Computed values

B1WC predicts that Al$_8$P$_5$Sb$_3$ (No. 6) (biaxially strained by +2.25% in the (010) plane) has a calculated bandgap of 1.05 eV.